Computed values

When the reaction 2 [Al(N(CH3)2)3]2(g) + TiI4(g) → TiAl2(s) + 2 Al(N(CH3)2)I2(g) + 10 CH3NCH2(g) + 5 H2(g) is calculated with RPBE//rev-vdW-DF2 (remark: this method missed its lab check, putting depositions too far uphill), the reaction energy without zero-point or thermal corrections is 12.56 eV, the reaction Gibbs energy at 200 °C with all gaseous species at partial pressures of 1 bar is 0.03 eV, the reaction Gibbs energy at 300 °C with all gaseous species at partial pressures of 1 bar is -2.18 eV and the reaction Gibbs energy at 400 °C with all gaseous species at partial pressures of 1 bar is -4.39 eV.
We ran LAK on r2SCAN geometries on an O atom (bonded to 1 In, 1 Ga and 2 Zn at 1.93 to 2.16 Å) in a-InGaZnO4 at a low density of 4.75 g/cm³ (defect-free, melt-quenched sample 5) (remark: such values missed their lab check; a learned potential made the glass) and found that its ¹⁷O QCC (C_Q) is -2.63 MHz.
When wurtzite Ga0.75Sc0.25N alloyed with Al at 25% of the cation sites (fully relaxed, single Ga24Sc12Al12N48 SQS) is calculated with r2SCAN+rVV10, the lattice parameter a is 3.252 angstrom and the lattice constant c is 5.129 angstrom.
We ran PBEsol on Cu_Ti at an edge ⟨a⟩ dislocation with a prismatic glide plane in titanium (Ti) [P63/mmc] (b = 1/3⟨11-20⟩, ξ ∥ [0001], gliding on (1-100), periodic images of the defect 9.2 Å apart along the line) and found that its d_NN(Cu) in the bulk is 2.8 angstrom and its Lowdin charge of Cu, bulk is 0.47 e.
When the reaction SiH4(g) + H* → SiH3* + H2(g) (exchange with a surface group; the molecule's Si atom gives one of its own H atoms to the leaving group, and takes the surface's) at a surface Si atom on H-covered Si(001)-2×1 (surface cell area 2.36 nm²) is calculated with HSE06-D3(BJ)//r2SCAN+rVV10 (remark: not checked against measurements), the precursor-state adsorption energy before reaction (negative = bound) is -0.30 eV, the E_rxn (separated products vs. separated reactants) is -0.28 eV, the reaction energy ΔE, separated reactants → adsorbed products (before desorption) is -0.32 eV and the energy cost of desorbing the gaseous product from the surface is 0.05 eV.
We ran B3LYP-D4/C-PCM on the first transition state in the aqueous cleavage of the Si-F bond of Si(OSiH3)(OH)2-F (a cluster model of fluorinated SiO2) by acid hydrolysis with H3O⁺ (3 further explicit waters, etchant at 1 mol/L, associative path; at this point: Si-O forms) and found that its r(Si–F_leaving) is 1.643 angstrom, its absolute value of the imaginary frequency is 151 1/cm, its r(Si–O, forming) is 2.285 angstrom and its forming bond–leaving group bond angle is 178 degrees.
When a C atom (bonded to 3 H and N) of intact adsorbed HNEtMe on pristine NiSi(010) in the Pnma setting with b as the smallest lattice parameter (surface concentration Γ = 0.89 nm⁻²) is calculated with RPBE ΔSCF on r2SCAN+rVV10 geometries (remark: not checked against measurements; the thin slab distorts; the surface is metastable, as it has a lower form), the core-level C 1s binding-energy shift (relative to C bonded to 3 H and N in gaseous HNEtMe, after adding the adsorbate-free surface's work function) is -0.32 eV.
We ran HSE06 + Boltzmann transport with a constant relaxation time on khatyrkite (copper dialuminide) (r2SCAN-optimized geometry) (remark: the same calculation in r2SCAN missed its lab check on Hall coefficients for a constant mean free path; a component's sign depends on the scattering that is assumed) and found that its ordinary R_H (B ∥ a, B → 0, 295 K) is 0.709 ×10⁻¹⁰ m³/C, its 295 K low-field ordinary Hall coefficient (B along c, electrons negative, holes positive) is -0.235 ×10⁻¹⁰ m³/C and its direction-averaged initial slope dρ_H/dB of the ordinary Hall resistivity at 295 K (negative if electron-like) is 0.394 ×10⁻¹⁰ m³/C.
When the etch step *NH + HBr(g) → Br (on 1 Ga) + *NH-H (HBr splitting its H-Br bond; once the site has reacted with 1 HBr) on clean GaN(10-10) surface (0.99 nm² supercell) is calculated with transition-state theory on RPBE//r2SCAN+rVV10 (remark: not checked against measurements), the common logarithm of the rate in s⁻¹ per empty site for crossing the barrier from the gas at 1 Torr and 25 °C is -6.5, the common logarithm of the rate in s⁻¹ per empty site for crossing the barrier from the gas at 1 Torr and 250 °C is -2.5 and the common logarithm of the rate in s⁻¹ per empty site for crossing the barrier from the gas at 1 Torr and 600 °C is -0.3.
We ran CCSD(T)//ωB97X-D3(BJ) on the gas-phase dissociative ionization e⁻ + PO(OMe) → PO⁺ + OCH3 + 2 e⁻ (remark: not checked against measurements) and found that its thermochemical threshold E_th(0 K) is 12.68 eV.
When an O atom (bonded to 2 In and 2 Zn; 3.30 Å from the defect) at an O vacancy holding two H (charge +2; as one H on metal and a hydroxyl; the missing O was bonded to 3 In and 1 Zn; nearest metals Zn at 1.9 Å, In at 2.2 Å, In at 2.2 Å, In at 2.7 Å and Zn at 3.3 Å) in amorphous In-Zn oxide (In:Zn = 1:1) is calculated with HSE06 on r2SCAN geometries (remark: such values missed their lab check; a learned potential made the glass; the structure isn't a minimum in HSE06), the ¹⁷O QCC (C_Q) is -1.99 MHz.
We ran r2SCAN-D4//ωB97X-D3(BJ) on the gas-phase dissociative electron attachment e⁻ + Sb2 → Sb⁻ + Sb (parent molecule: diantimony) (remark: not checked against measurements) and found that its thermochemical threshold E_th(0 K) is 1.66 eV.
We ran ωB97M-V/SMD//B3LYP-D4 with no outer waters on the reaction [TaO(OH)3(H2O)2] + C4H7NO4 ⇌ [Ta(C4H5NO4)(OH)3] + 3 H2O in aqueous solution (ligand, in any protonation state: iminodiacetate) (remark: not checked against measurements, and ωB97M-V/SMD's mean absolute error on binding constants is 8.1 log units) and found that its logarithm of the equilibrium constant (log_10 K) at 25 °C is 14.1 and its ΔG° of reaction at 25 °C is -80.5 kJ/mol.
When gaseous SnH(CF3) (name: hydrido(trifluoromethyl)tin) is calculated with binary-encounter-Bethe (BEB) theory on Hartree-Fock orbitals with an ωB97M-V threshold (remark: not checked against measurements), the 10 eV total electron ionisation (EI) cross-section is 0.111 Å², the 12 eV total electron ionisation (EI) cross-section is 0.547 Å², the 15 eV total electron ionisation (EI) cross-section is 1.34 Å², the 20 eV total electron ionisation (EI) cross-section is 2.62 Å², the 30 eV total electron ionisation (EI) cross-section is 5.09 Å² and the 50 eV total electron ionisation (EI) cross-section is 7.38 Å².
When the reaction CH3* → CH2* + H* on Al-terminated RuAl(100) precovered with 5.6 CH3 per nm² (1.07 nm² surface supercell) is calculated with harmonic transition-state theory on RPBE//rev-vdW-DF2 (remark: the layer rearranges into a higher form than its reference, and a lower one may exist), the log10 of the forward rate constant in s⁻¹ at 200 °C is -4.9, the log10 of the forward rate constant in s⁻¹ at 300 °C is -1.9 and the log10 of the forward rate constant in s⁻¹ at 400 °C is 0.3.
We ran HSE06 on r2SCAN geometries on an O atom (bonded to 3 In; 3.83 Å from the defect) at interstitial H (charge -1; as a hydroxyl; nearest metals Zn at 2.4 Å, Ga at 2.5 Å, Ga at 2.6 Å, In at 2.8 Å and Ga at 2.8 Å) in amorphous InGaZnO_x (In/Ga/Zn molar ratio 2/1/2) (remark: such values missed their lab check; a learned potential made the glass; the structure isn't a minimum in HSE06; it may ionize in a larger cell; metals trap two of the electrons, and in HSE06 such forms are almost never as stable as charge +1; includes a lasting rearrangement of the glass) and found that its ¹⁷O QCC (C_Q) is 4.55 MHz.